1. hydroxylated wurtzite ZnO(0001) surface with a bridging OH density of 5.6 nm⁻², reaction O-H* + SiH3(NiPr2) → O-SiH3* + HNiPr2 (first ligand exchange), 1.08 nm² cell: RPBE//r2SCAN+rVV10 (remark: r2SCAN+rVV10 missed its lab check on barriers; a barrierless path may exist; a higher saddle may lie on the way; other bonds change too; the path ends above the lowest product, and the step's own rise may be far lower; the polar slab has an unscreened field) overall energy barrier including desorption (largest rise from any state to a later one) 0.48 eV
2. inward transport of N at the Al-terminated γ-TiAl(110) surface, indices of the four-atom cell, the most weakly bound atom of an adsorbed layer of 4.4 N atoms/nm² (3 per cell), with the others left on the surface, from its most stable site up to 2.15 Å deep to that 2.15 to 5 Å deep: BEEF-vdW on rescaled rev-vdW-DF2 geometries (remark: not checked against measurements; the shallow and deep sites lie at nearly one depth) energy barrier for the entire pathway, neglecting zero-point vibrational energy 2.01 eV
3. CuCl surface with (110) orientation, ligand transfer Cl* + HI → I* + HCl, which hands I to a top Cu atom (originally bonded to 3 Cl), 1.60 nm² cell: rev-vdW-DF2//r2SCAN+rVV10 (remark: r2SCAN+rVV10 missed its lab check on barriers; a lower path may exist; includes a rearrangement after desorption; the whole slab distorted, so it may not be the real surface) overall barrier including desorption (largest rise from any state to a later one) 0.22 eV
4. hydroxylated α-Al₂O₃(0001) with 15.3 bridging OH/nm², reaction O-H* + TiCl4 → O-TiCl3* + HCl (first ligand exchange), 1.37 nm² cell: r2SCAN+rVV10 (remark: this method missed its lab check on barriers; the path ends above the lowest product, and the step's own rise may be far lower) overall energy barrier including desorption (largest rise from any state to a later one) 1.19 eV
5. inward migration of S at the IrSi(011) surface with Si termination, axes b < a < c, 1.3 S atoms/nm², from its most stable site up to 2.15 Å deep to that 2.15 to 4.3 Å deep: rev-vdW-DF2 (remark: not checked against measurements; metastable, as a structure with a displaced host atom lies over 1 eV lower; a whole plane shifted sideways, so it may depend on the slab's size) energy barrier for the entire pathway, neglecting zero-point vibrational energy 1.24 eV, zero-point energy correction to the barrier -0.04 eV, kinetic prefactor (300 °C) 1.2e+13 s⁻¹
6. subsurface F migration toward the (111) surface of Pd, the most weakly bound atom of an adsorbed layer of 5.0 F atoms/nm² (3 per cell), with the others left on the surface, from its most stable site 2.15 to 4.3 Å deep to that on the surface: rev-vdW-DF2 (remark: not checked against measurements; a host atom moved far off its site; the saddle leads to a state with a displaced host atom) energy barrier for the entire pathway, neglecting zero-point vibrational energy 0.67 eV, zero-point energy correction to the barrier -0.03 eV, kinetic prefactor (300 °C) 8.8e+12 s⁻¹
7. surface-fluorinated bixbyite In₂O₃(111) (F coverage: 3.4 atoms/nm²), ligand transfer F* + HBr → Br* + HF, which hands Br to a top In atom (originally bonded to 3 O and 3 F), 1.78 nm² cell: r2SCAN+rVV10 (remark: this method missed its lab check on barriers; a barrierless path may exist; a more strongly bound state lies off this path; the reagent may bind far more strongly at the surface's O) overall barrier including desorption (largest rise from any state to a later one) 0.65 eV
8. outward diffusion of H at the Mo(100) surface, 1.3 H atoms/nm², from its most stable site up to 2.15 Å deep to that on the surface: rev-vdW-DF2 (remark: this method missed its lab check) energy barrier for the entire pathway, neglecting zero-point vibrational energy 0.11 eV